Calculated properties

Q: What does CCSD(T)//ωB97X-D3(BJ) give for gaseous CH2=C=O (name: ketene) (remark: the ion is at best metastable)?
A: The electron affinity (adiabatic) is -0.32 eV.

Task: estimate the ωB97M-V//ωB97X-D3(BJ) result for gaseous CH3CH2CHCH (remark: not checked against measurements).
Answer: electron affinity (adiabatic) 0.78 eV

Q: What does B2GP-PLYP-D3(BJ)//ωB97X-D3(BJ) give for gaseous CoOCl2 (name: dichlorooxocobalt) (remark: not checked against measurements; the double hybrid and the other functionals disagree)?
A: The electron affinity (adiabatic) is 5.38 eV.

Task: estimate the CCSD(T)//ωB97X-D3(BJ) result for gaseous MnOBr2 (name: dibromooxomanganese) (remark: not checked against measurements; a large triples correction; spin-contaminated).
Answer: electron affinity (adiabatic) 3.49 eV

Q: What does ωB97M-V//ωB97X-D3(BJ) give for gaseous AlH2(NHMe) (name: dihydrido(methylamido)aluminium) (remark: not checked against measurements; the ion is at best metastable)?
A: The electron affinity (adiabatic) is -0.24 eV and the anion vertical detachment energy is 0.41 eV.

Task: estimate the r2SCAN-D4//ωB97X-D3(BJ) result for gaseous CF3CHFCHF2 (name: 1,1,1,2,3,3-hexafluoropropane) (remark: not checked against measurements).
Answer: adiabatic EA (large bond elongation in the anion) 0.34 eV and VDE of the anion (substantial bond elongation) 3.18 eV

Q: What does B2GP-PLYP-D3(BJ)//ωB97X-D3(BJ) give for gaseous BrCN (name: cyanogen bromide) (remark: not checked against measurements)?
A: The electron affinity (adiabatic) is 1.33 eV and the anion vertical detachment energy is 3.74 eV.

Q: What does CCSD(T)//ωB97X-D3(BJ) give for gaseous LaOF (name: fluorooxolanthanum) (remark: not checked against measurements; the ion may have a lower form)?
A: The electron affinity (adiabatic) is 0.79 eV and the anion vertical detachment energy is 0.93 eV.